With r2SCAN meta-GGA, we obtain for ScHfNi2 (No. 225) a wavelength (dip in reflectance) of 650 nm and a reflectance (dip in reflectance) of 35 %.